Simulation summary

## Li2NiAuO4 in I4/mmm
r2SCAN+U results
largest site-resolved magnetic moment: 1.68 μB
saturation magnetization: 0.00 T
magnitude of the spin polarisation P at the Fermi energy: 0.0 %
energy gain of the FM state over the most stable alternative spin configuration: -46.7 meV per magnetic atom

## MoCl3 in P-62m
vdW-DF3-opt2 results
largest site-resolved magnetic moment: 1.42 μB
saturation magnetization: 0.00 T

## Co4NiRu in P-6
r2SCAN meta-GGA results
largest site-resolved magnetic moment: 1.99 μB
saturation magnetization: 1.53 T
magnitude of the spin polarisation P at the Fermi energy: 42 %
energy gain of the FM state over the most stable alternative spin configuration: 78 meV per magnetic atom

## BaCaTc2O6 in I4/mcm
r2SCAN meta-GGA results
largest site-resolved magnetic moment: 1.43 μB
saturation magnetization: 0.00 T
energy gain of the FM state over the most stable alternative spin configuration: -359 meV per magnetic atom

## Ru2FeGa in Fm-3m
r2SCAN meta-GGA results
largest site-resolved magnetic moment: 3.10 μB
saturation magnetization: 0.00 T
magnitude of the spin polarisation P at the Fermi energy: 0.0 %
energy gain of the FM state over the most stable alternative spin configuration: -44 meV per magnetic atom

## Rb3GdI6 in P21/c
DFT (PBE) results
largest site-resolved magnetic moment: 6.91 μB
saturation magnetization: 0.16 T
energy gain of the FM state over the most stable alternative spin configuration: 0.0 meV per magnetic atom

## AgHgCl4 in P21/c
r2SCAN+rVV10 results
remark: the magnetic order is undecided
largest site-resolved magnetic moment: 0.17 μB
saturation magnetization: 0.00 T
magnitude of the spin polarisation P at the Fermi energy: 0.0 %
energy gain of the FM state over the most stable alternative spin configuration: -3 meV per magnetic atom

## Sr2CrNpO6 in I4/m
r2SCAN+U results
largest site-resolved magnetic moment: 2.41 μB
saturation magnetization: 0.00 T
energy gain of the FM state over the most stable alternative spin configuration: -10 meV per magnetic atom

## infinite-layer CaCuO2
r2SCAN meta-GGA results
largest site-resolved magnetic moment: 0.47 μB
saturation magnetization: 0.00 T
energy gain of the FM state over the most stable alternative spin configuration: -40 meV per magnetic atom
experiment: ordered moment = 0.51 μB (for Cu)

## EuPd2Sn2 in P4/nmm
r2SCAN meta-GGA results
largest site-resolved magnetic moment: 6.86 μB
saturation magnetization: 0.00 T
magnitude of the spin polarisation P at the Fermi energy: 0.0 %
energy gain of the FM state over the most stable alternative spin configuration: -5 meV per magnetic atom

## Mg2V3O6 in C2/m
r2SCAN+rVV10 results
largest site-resolved magnetic moment: 1.67 μB
saturation magnetization: 0.00 T
energy gain of the FM state over the most stable alternative spin configuration: -89 meV per magnetic atom

## ThFeNi2Pt2 in Cmmm
r2SCAN meta-GGA results
largest site-resolved magnetic moment: 3.02 μB
saturation magnetization: 0.45 T
magnitude of the spin polarisation P at the Fermi energy: 37 %
energy gain of the FM state over the most stable alternative spin configuration: 96 meV per magnetic atom

## Gd2O2Te in I4/mmm
r2SCAN meta-GGA results
largest site-resolved magnetic moment: 6.85 μB
saturation magnetization: 0.00 T
energy gain of the FM state over the most stable alternative spin configuration: -6 meV per magnetic atom

## CuNiO2 in C2/m
r2SCAN meta-GGA results
largest site-resolved magnetic moment: 1.55 μB
saturation magnetization: 0.00 T

## MnNi6Ge in Fm-3m
r2SCAN+rVV10 results
largest site-resolved magnetic moment: 3.53 μB
saturation magnetization: 0.84 T
magnitude of the spin polarisation P at the Fermi energy: 24 %
energy gain of the FM state over the most stable alternative spin configuration: 38 meV per magnetic atom

## CrTiO3 in Cmmm
r2SCAN+U results
largest site-resolved magnetic moment: 3.19 μB
saturation magnetization: 0.00 T
energy gain of the FM state over the most stable alternative spin configuration: -174.3 meV per magnetic atom

## LiCo2O4 spinel
r2SCAN meta-GGA results
largest site-resolved magnetic moment: 0.37 μB
saturation magnetization: 0.19 T
magnitude of the spin polarisation P at the Fermi energy: 100 %
energy gain of the FM state over the most stable alternative spin configuration: 12 meV per magnetic atom

## GdFeNi4 in P-6m2
r2SCAN meta-GGA results
largest site-resolved magnetic moment: 7.14 μB
saturation magnetization: 0.38 T
magnitude of the spin polarisation P at the Fermi energy: 56 %
energy gain of the FM state over the most stable alternative spin configuration: -25 meV per magnetic atom
experiment: GdFeNi4 (P6/mmm): saturation moment per atom = 0.542 μB

## Gd2Zn6Ge3 in P-62m
DFT (PBE) results
largest site-resolved magnetic moment: 6.95 μB
saturation magnetization: 0.00 T
magnitude of the spin polarisation P at the Fermi energy: 0.0 %
energy gain of the FM state over the most stable alternative spin configuration: -5 meV per magnetic atom

## Lu2Mg2Co15 in R-3m
r2SCAN meta-GGA results
largest site-resolved magnetic moment: 1.85 μB
saturation magnetization: 1.12 T
magnitude of the spin polarisation P at the Fermi energy: 56 %
energy gain of the FM state over the most stable alternative spin configuration: 132 meV per magnetic atom

## MnFeO3 in C2
r2SCAN+U results
largest site-resolved magnetic moment: 3.90 μB
saturation magnetization: 0.00 T
energy gain of the FM state over the most stable alternative spin configuration: -135.5 meV per magnetic atom

## Na2NiF4 in P21/c
r2SCAN+U results
largest site-resolved magnetic moment: 1.73 μB
saturation magnetization: 0.00 T
energy gain of the FM state over the most stable alternative spin configuration: -27 meV per magnetic atom

## MnTiO4 in I41md
r2SCAN meta-GGA results
largest site-resolved magnetic moment: 2.43 μB
saturation magnetization: 0.00 T
energy gain of the FM state over the most stable alternative spin configuration: -14 meV per magnetic atom

## VF2 in Pa-3
r2SCAN+U results
remark: the magnetic order is undecided
largest site-resolved magnetic moment: 2.31 μB
saturation magnetization: 1.03 T
energy gain of the FM state over the most stable alternative spin configuration: 0.0 meV per magnetic atom